DFT results

r2SCAN predicts that HfTa2Ge2Si4 (C222) has a formation energy of -0.4 eV atom⁻¹.
r2SCAN predicts that calcium trisulfide (CaS₃) (#41) has a formation energy of -1.2 eV atom⁻¹.
TPSS predicts that Ti2IrAl3 (R-3m) (remark: doubtful: it includes the strain energy of another functional's geometry) has a formation energy of -0.6 eV atom⁻¹.
PBEsol gives BaCu2Ni (R3m) a formation energy of 0.0 eV atom⁻¹.
SevenNet-0 (machine-learned potential) gives Zr2InC MAX phase (P63/mmc) a formation energy of -0.7 eV atom⁻¹.
HSE06 gives InAl₄PSb₄ (#82) a formation energy of -0.3 eV atom⁻¹.
N12 gives MgYAlPb₂ (#156) a formation energy of 0.0 eV atom⁻¹.
r2SCAN predicts that LaNiCu₂ (#160) has a formation energy of -0.2 eV atom⁻¹.